amorphous indium gallium zinc oxide with an atomic ratio of In:Ga:Zn = 5:1:6, O atom (bonded to 3 In; 3.02 Å from the defect) at an O vacancy holding two H (charge 0; as two H on metals; the missing O was bonded to 1 In, 1 Ga and 1 Zn; nearest metals Zn at 1.9 Å, Ga at 1.9 Å, In at 2.3 Å, Zn at 3.4 Å and Zn at 3.5 Å) by r2SCAN (remark: not checked against measurements; a learned potential made the glass; with the core hole its sign may differ) -> O 1s BE shift (initial state only) vs. mean O BE of the defect-free film -0.44 eV, initial-state ΔBE(O 1s) vs. the same atom without the defect -0.17 eV
aqueous conversion of [Zn(C2H3O2)(OH)(H2O)3] (trigonal bipyramidal, singlet, ligand bound by 1 carboxyl O) to [Zn(C2H3O2)(OH)(H2O)2] (tetrahedral, singlet, ligand bound by 1 carboxyl O), balanced by liquid water; ligand, in any protonation state: acetate by ωB97M-V/SMD//B3LYP-D4 with no outer waters (remark: not checked against measurements) -> standard Gibbs energy change (ΔG°, 25 °C) -7.3 kJ mol⁻¹
[Ce(H2O)8]³⁺(aq) + C6H4O2²⁻(aq) ⇌ [Ce(C6H4O2)(H2O)6]⁺(aq) + 2 H2O, ligand, in any protonation state: catecholate by PBE0-D3(BJ)/SMD//B3LYP-D4 with 12 explicit outer waters (remark: the same calculation in ωB97M-V/SMD missed its lab check; the method's mean absolute error on like measurements is 2.2 log units) -> log K for binding at 25 °C 14.4
β-Si3N4(0001) with 6.0 NH2 and 6.0 NH per nm², band of the antisymmetric N-H stretch of hydrogen-bonded NH2 bonded to Si (one mode per cell) at the reacting site before the step N-MoF5* + N2H4 → N-MoF4(NHNH2)* + HF (earlier: MoF6 binds at N-H and loses F as HF; one surface proton had also moved), 1.5 nm² cell by r2SCAN+rVV10 (remark: such values missed their lab check in r2SCAN+rVV10) -> vibrational frequency in the harmonic approximation 3575 1/cm, harmonic frequency with H replaced by D 2634 1/cm
gas-phase reaction TiCp2HCl → TiCp2 + HCl by ωB97M-V//PBE0-D3(BJ) (remark: not checked against measurements; unsure, as CCSD(T) disagrees) -> molar enthalpy of reaction, Δ_rH_m, at 298 K 172.7 kJ mol⁻¹, reaction Gibbs energy, Δ_rG, at T = 298 K and p = 1 bar 123 kJ mol⁻¹, reaction Gibbs energy, Δ_rG, at T = 500 K and p = 1 bar 91 kJ mol⁻¹, reaction Gibbs energy, Δ_rG, at T = 700 K and p = 1 bar 60 kJ mol⁻¹
single Fe atom on freestanding single-vacancy (SV) graphene, one C atom removed by RPBE on r2SCAN+rVV10 geometries (remark: the same calculation in r2SCAN+rVV10 missed its lab check) -> depth of the deepest binding site below the free-atom energy (positive if bound) 6.26 eV, energy of the most strongly bound site measured from the adatom state on the pristine sheet -6.29 eV
formation of 2 OH* from H2O* and O* on the Ir(111) facet by RPBE//rev-vdW-DF2 (remark: not checked against measurements) -> reaction energy relative to isolated adsorbed species, without coadsorbate interactions 0.58 eV
ordered InAs0.25P0.75 [P-43m, No. 215], interstitial Ti (Ti_i), chemically ordered alloy by r2SCAN+rVV10 with HSE06 band edges (remark: a lower state may be missing; a charge may not be stable) -> ZPL energy for electron capture by the +3 charge state 0.67 eV, lattice reorganization energy λ (e⁻ capture, initial q = +3) 0.16 eV, avg. phonon energy (e⁻ capture at q = +3) 24 meV, lower limit of the Huang-Rhys parameter for electron capture at q = +3 6.4, configuration-coordinate crossing-point barrier for electron capture by the +3 charge state 0.42 eV, emission bandwidth at 300 K for electron capture by a center of charge +3 0.22 eV
adlayer of atomic Br on Al-terminated γ-TiAl(110), simulation cell of 1.37 nm² in the surface plane by optB88-vdW//rev-vdW-DF2 (remark: not checked against measurements; the surface itself rearranges; at best metastable in rev-vdW-DF2; may be far too high, as forms that rebuild the surface were set aside) -> average formation energy per adsorbed species at 9.5 per square nanometre, relative to Br2 in the gas phase -1.87 eV
hydroxylated cubic bixbyite Y2O3(111) (initial bridging OH density 3.1 nm⁻²) at an adsorbed HF coverage of 0.5 nm⁻², removal of one surface atom as H2O(g), lateral cell area of 1.94 nm² by HSE06//r2SCAN+rVV10 (remark: not checked against measurements; an upper bound) -> ΔE_removal at the most favorable site found, with any ligands drawn from the surface 1.95 eV
amorphous SiO2 film surface with an areal OH density of 4.1/nm², reaction Mo(CO)6 → Mo(CO)5* + CO at a full inhibitor layer of trimethoxy(phenyl)silane (bound by SiPh(OMe)3 + H* → SiC8H11O2* + CH4O; 2.1 per nm²), lateral cell area: 1.45 nm² by rev-vdW-DF2//r2SCAN+rVV10 (remark: not checked against measurements; from a constrained structure, not a true saddle; one patch of a glass that a learned potential made; the slab has a lower form) -> apparent barrier (transition state vs. separated reactants) 1.56 eV, activation barrier from the adsorbed state 2.09 eV, ΔE‡ shift of the TS level by the inhibitor (inhibited − uninhibited, best site on each) 1.03 eV
adsorbate-free Ru(0001), band of the up-and-down vibration of H bonded to three Ru (one mode per cell) at the reacting site after the step aniline → NHPh* + H* (aniline dissociates at a bond to H), lateral cell size 1.0 nm² by rev-vdW-DF2 (remark: such values missed their lab check in r2SCAN+rVV10; the product may have lower forms) -> vibrational frequency in the harmonic approximation 1119 1/cm
COH on Ni(111) by rev-vdW-DF2 -> net charge of the adsorbed species by Bader analysis -0.26 e, work function change upon adsorption at one adsorbate per 0.85 nm² -0.43 eV, maximum harmonic vibrational wavenumber of the adsorbate 3543 1/cm
Ge–O bond cleavage by aqueous F⁻ in Ge(OH)2F-OSiH3 (a cluster model of SiGe oxide), 1 M etchant, 3 more waters treated explicitly, associative channel by ωB97M-V/SMD//B3LYP-D4 (remark: this method missed its lab check) -> third-intermediate (adduct) electronic energy relative to the reactants at infinite separation -70.1 kJ mol⁻¹, electronic energy ΔE of transition state 4 (Ge–O bond rupture) referenced to the free reactants -69.2 kJ mol⁻¹, E_el(product complex) − E_el(separated reactants) -97.6 kJ mol⁻¹
the gas-phase ion-pair formation e⁻ + GeCl2(C2H4) → GeCl2⁻ + C2H4⁺ + e⁻ by r2SCAN-D4//ωB97X-D3(BJ) (remark: not checked against measurements) -> 0 K thermochemical threshold energy 8.94 eV
the gas-phase ligand exchange CuCl + AlH(CH3)2 → CuH + Al(CH3)2Cl by PBE0-D3(BJ)//ωB97X-D3(BJ) (remark: not checked against measurements) -> H(products) − H(reactants) at 298 K -54.6 kJ mol⁻¹
gas-phase dissociation Mo(NtBu)Br2 → MoBr2 + NtBu by ωB97M-V//ωB97X-D3(BJ) (remark: not checked against measurements) -> bond dissociation energy (BDE) at 0 K 4.79 eV
third transition state in the aqueous cleavage of the Si-Si bond of SiH3-SiH3 (a cluster model of silicon) by OH⁻ with N(CH3)4⁺, 3 further explicit waters, etchant at 1 mol/L, its parts already together, associative path; at this point: H transfer by B3LYP-D4/C-PCM -> internuclear distance of the scissile Si–Si bond to the leaving group 4.083 Å, magnitude of the imaginary wavenumber 742 1/cm
amorphous indium gallium zinc oxide with an atomic ratio of In:Ga:Zn = 1:2:1, O atom (bonded to 1 In and 2 Ga; 3.03 Å from the defect) at an O vacancy holding one H (charge -1; as H on metal; the missing O was bonded to 1 In, 2 Ga and 1 Zn; nearest metals Zn at 1.8 Å, In at 2.2 Å, Ga at 2.4 Å, Ga at 3.1 Å and Zn at 3.4 Å) by r2SCAN (remark: not checked against measurements; a learned potential made the glass; it may ionize in a larger cell; metals trap two of the electrons, and in HSE06 such forms are almost never as stable as charge +1; without the cell's charged background, about 0.2 eV higher per unit of positive charge; with the core hole its sign may differ) -> O 1s BE shift (initial state only) vs. mean O BE of the defect-free film 0.20 eV, initial-state ΔBE(O 1s) vs. the same atom without the defect 0.34 eV
Pca2₁ Hf0.5Zr0.5O2 with Lu on 12.5% and Ta on 12.5% of the cation sites, zero external stress, random alloy modelled by one Hf12Zr12Lu4Ta4O64 SQS by r2SCAN+rVV10 -> cell volume divided by the number of cation sites 33.54 Å³, average polar distortion amplitude per anion, measured from the fluorite positions 0.288 Å
W(110) with 5.3 Cl/nm² on the terrace, etch step *WO2 + *Cl → WO2Cl(g) (the W is an adatom, and takes Cl from the terrace), lateral cell area of 1.13 nm² by rev-vdW-DF2//r2SCAN+rVV10 (remark: not checked against measurements; the open-shell product is less sure) -> maximum energy climb along the path through desorption, from any state to a later one 5.08 eV
a regular Hf-O bond near the interface of HfO2 on Si(001), 1.7 Å into the amorphous HfO2 from interface 1, the upper (001) face of Si against HfO2, total charge 0, reaction: among the atoms of Hf-O + H2, a step that breaks Si-O and H-H and forms Si-H, O-Hf and O-H by HISS (remark: one path at one site in one model; an end point may not be fully relaxed; not checked against measurements) -> energy of the reaction-path end point relative to the neutral site and H2 at infinite separation 1.59 eV
interstitial O in amorphous InGaZnO4, at a site where it rests at charge 0 as a peroxide ion, with O bonded to Ga at 1.91 Å, In at 2.13 Å, and O bonded to In at 2.19 Å, In at 2.33 Å by r2SCAN (remark: a learned potential made the glass; not checked against measurements, and a related check on crystals missed; a single hole may be bound too weakly; one site in one model; includes a lasting rearrangement of the glass) -> E_CBM - E(2-/-) 0.90 eV, E(2-/-) - E_VBM 0.55 eV
wurtzite Al0.67Sc0.33N with Ca on 6.25% of the cation sites and compensating vacancies on 2.08% of the N sites, unstressed single-domain crystal, disorder represented by a single Al29Sc16Ca3N47 quasirandom cell by HSE06 (remark: the same calculation in r2SCAN+rVV10 missed its lab check) -> piezo coefficient d33 23.6 pm/V, piezo coefficient d31 -8.7 pm/V, piezo coefficient d15 -3.2 pm/V, film piezoelectric modulus d33,f under substrate clamping, along c 12.85 pm/V